First-principles data

With r²SCAN-L, we obtain for O substituting for C in ZrTaAlC (space group P63mc) (25% O) a mean density of states in a window of roughly ±0.4 eV centred on E_F of 0.327 states/eV per atom. Calculations on the (0 0 1) surface plane of monoclinic alumina (Al₂O₃) (space group P2₁/c) (7.5 Å film) with TASK yield an electron affinity (EA) of 2.1 eV. In experiments on Al2O3 (phase not stated), the electron affinity is 1 eV. Calculations on the (0 1 0) surface plane of monoclinic lithium metaplumbate (Li₂PbO₃) (space group C2/c) (13.9 Å film) with DFT-LDA yield an electron affinity (EA) of 4.5 eV. With r2SCAN meta-GGA, we obtain for tetragonal zirconium palladium aluminum antimonide (Zr₂Pd₂AlSb) (space group I4̄2d) an elastic modulus C33 of 191.5 GPa, an elastic modulus C44 of 67.97 GPa, a VRH Poisson's ratio of 0.298, a polycrystalline longitudinal elastic wave velocity v_l of 5.338 km/s, a speed of sound (shear waves, polycrystal) of 2.865 km/s and a Θ_D (elastic) of 347.2 K. With r2SCAN meta-GGA, we obtain for neutral antisite Sn on the Pt sublattice (SnPt) in cubic intermetallic ScPtNiSn (space group F4̄3m) (32-atom cell, from the pure elements) an E_f of 2.8 eV. Calculations on a Hg-on-Ag substitution (HgAg) in monoclinic lanthanum silver oxide (La₂Ag₂O₅) (space group C2/m) (1 in 8) with r2SCAN meta-GGA yield a length of lattice vector a of 13.08 Å, a b-axis length of 4.217 Å, a lattice constant c of 5.317 Å, an average distance from the dopant site to its 4 nearest neighbors of 2.246 Å and a ΔV/V (per-atom volumes) of 0.427 %. With DFT (PBEsol), we obtain for a film with its surfaces parallel to the (001) planes of lead ruthenium bismuth oxide (Pb₂RuBiO₆) (about 8 Å thick (on the ordered crystal's own axes), with Sn for the outermost Pb) an E_vac − E_F of 4.8 eV. Calculations on neutral antisite Zr on the Ta sublattice (ZrTa) (site 1 of 3) in monoclinic intermetallic ZrTa₅Mo₆ (space group C2/m) (24-atom cell) with DFT-LDA yield a mean density of states in a window of roughly ±0.4 eV centred on E_F of 0.982 states/eV per atom. Calculations on Ge substituting for Si in NbNiSi (space group P4/nmm) (1 in 8) with DFT (PBEsol) yield a substitution energy of 0.7 eV. With HSE06 hybrid DFT, we obtain for the (110) surface of Ta4WMo5 (space group P4/mmm) (9.0 Å film) a calculated E_g of 0.0 eV. Calculations on tetragonal uranium copper carbide (UCuC₂) (space group P4/nmm) with HSE06 hybrid DFT yield a calculated E_g of 0.0 eV. With r2SCAN meta-GGA, we obtain for a neutral Na-on-Sn antisite in Na2MnSnBr6 (space group R3) (40-atom cell) a net spin magnetisation per cell of 19 μ_B and a maximum site-projected spin moment of 4.543 μ_B. With DFT (PBEsol), we obtain for trigonal intermetallic Pd₂Au₃CuSn₆ (space group P3̄m1) a mean density of states in a window of roughly ±0.4 eV centred on E_F of 0.376 states/eV per atom. With PET-OMAD-S (machine-learned potential), we obtain for the (0 0 1) surface plane of tetragonal calcium lanthanum selenide (CaLaSe₂) (space group I4₁/amd) (8.9 Å film) a γ_surf of 0.4 J m⁻². With r2SCAN meta-GGA, we obtain for a Zr-on-W substitution (ZrW) (site 1 of 3) in tetragonal ordered Ta₀.₅Nb₀.₅W₂Mo (space group P4̄m2) (12.5% Zr) a length of lattice vector a of 4.544 Å, a lattice constant c of 6.417 Å, an average distance from the dopant site to its 8 nearest neighbors of 2.823 Å and a ΔV/V (per-atom volumes) of 1.981 %. With SevenNet-l3i5 (machine-learned potential), we obtain for tetragonal La₂YSb₃O₈I₂ (space group I4mm) a VRH shear modulus G of 26.81 GPa, an E_VRH of 69.09 GPa, an ω_max(Γ) of the simulation cell of 512.9 cm^-1, a ΔE_mix vs. P4/mmm LaY₂O₄I and P4/mmm LaSb₂O₄I of -25.45 meV atom⁻¹, a VRH Poisson's ratio of 0.288 and a polycrystalline longitudinal elastic wave velocity v_l of 3.869 km/s.